Calculated properties

compound	space group	system	theory	remark	result
Pb2SrS3	P-3m1	-	PBEsol	-	hole conductivity effective mass (directional harmonic mean) 0.270 m₀
Nb₂TiAu₂	I4/mmm	-	MACE-MPA-0 (machine-learned potential)	-	lowest optical-branch frequency at the BZ center (negative for an imaginary mode) 93.07 cm^-1
Hg₂SiSe₂S₂	P1	-	PBEsol	-	shear sound speed (polycrystalline) 1.717 km/s; θD^el 197.2 K
NaLiS	P4/nmm	-	DD-r²SCANH	-	calculated minimum direct band gap 5.333 eV
Fr₂Li₃Br₅	C2/m	-	SOGGA	-	formation energy -1.69 eV/atom
Na₂GeMoN₄	I4̄	under uniaxial strain of +1.6% in the [001] direction	r²SCAN+D3(BJ)-ATM	-	calculated minimum direct band gap 2.274 eV
PbBiO2F	P21/m	-	r2SCAN	-	lowest optical-branch frequency at the BZ center (negative for an imaginary mode) 47.66 cm^-1; one-third of the trace of the high-frequency dielectric tensor 4.622; polarization-averaged long-wavelength refractive index 2.150
In₅As₂Sb₃	R3m	-	PBEsol	doubtful	c-axis lattice thermal conductivity at room temperature 7.481 W/m·K
KN₃	P4/mmm	-	PBEsol	-	effective mass of electrons 0.69 m₀
MgLa₂Zn	Fm3̄m	-	PBEsol	-	atomic volume 27.2 A^3/atom
YSc2InN	P4/mmm	-0.75% uniaxial strain along [110]	MS-B86bl	-	electronic DOS in a window of about ±0.2 eV centered on the Fermi energy 0.481 states/eV per atom; strain energy per atom 0.950 meV atom⁻¹; axial stress under uniaxial loading (tensile positive) -1.604 GPa
MgZn2In2O6	R3m	-1% biaxial strain in the (11-20) plane	PBEsol	-	lowest optical-branch frequency at the BZ center (negative for an imaginary mode) 53.95 cm^-1
TaRuGe	P6̄m2	-	SG4	-	formation energy -0.43 eV/atom
Ba₂AgAs	R3̄m	-	PET-MAD-S 1.6 (machine-learned potential)	-	shear modulus (VRH average) 13.15 GPa; Young's modulus (Voigt–Reuss–Hill average) 33.65 GPa; elastic stiffness constant C11 48.70 GPa; elastic stiffness constant C12 16.99 GPa; elastic stiffness constant C13 18.58 GPa; elastic stiffness constant C33 29.56 GPa
AgCaAlTe₃	P1	-	PBEsol	-	atomic volume 30.4 A^3/atom
ScNi2B2	C2/c	-	r2SCAN	-	electronic DOS in a window of about ±0.2 eV centered on the Fermi energy 0.507 states/eV per atom
Hg₅S₄Se	I4̄	-	HSE06	-	calculated energy band gap 0.26 eV
LuAuSSe	R3̄m	-	PBEsol	-	elastic stiffness constant C33 100.3 GPa; elastic stiffness constant C44 25.99 GPa; Poisson's ratio (Voigt–Reuss–Hill average) 0.413; longitudinal acoustic velocity (polycrystalline average) 3.123 km/s; shear sound speed (polycrystalline) 1.200 km/s; θD^el 145.4 K
ZrNb2ReS8	P3m1	+1.6% biaxial strain in the (0001) plane, other dimensions held	rVV10	-	spin polarization near the Fermi level -9.29 %; maximum local spin moment 0.362 μB; strain energy per atom 7.083 meV atom⁻¹; mean biaxial stress (tension positive) 3.374 GPa
Rb₂Li₂TeSe	Imma	+2% [001] uniaxial strain, lateral dimensions fixed	PBEsol	without LO-TO splitting	highest phonon wavenumber at q = 0 (without LO–TO splitting) 337 cm^-1
Pd2B	P63/mmc	-	PBEsol	-	calculated energy band gap 0.00 eV
InAl₃GaPAs₄	Cm	-	r2SCAN	-	formation energy -0.55 eV/atom
La₂Ge₂Se	R3̄m	shear strain of +0.75% between the [0001] and [112̄0] directions	r2SCAN	-	lowest optical-branch frequency at the BZ center (negative for an imaginary mode) 86.69 cm^-1
GaSb₂O₄Br	P4/mmm	at the lattice parameters of InSb₂O₄Br	TASK	-	optical transition energy (median) 6.862 eV